First-principles data

We ran transition-state theory on RPBE//r2SCAN+rVV10 on the etch step (*Si)GeHF2 + H2O(g) → *SiH + GeHF2(OH)(g) (H2O breaking the last Ge-Si back bond) on Si(111), with one H on each top Si atom (1.15 nm² cell) (remark: r2SCAN+rVV10 missed its lab check on barriers) and found that its common logarithm of the reaction frequency per free site in s⁻¹ at 25 °C, gas supplied at 1 Torr is -29.2, its common logarithm of the reaction frequency per free site in s⁻¹ at 250 °C, gas supplied at 1 Torr is -15.6 and its common logarithm of the reaction frequency per free site in s⁻¹ at 600 °C, gas supplied at 1 Torr is -8.2.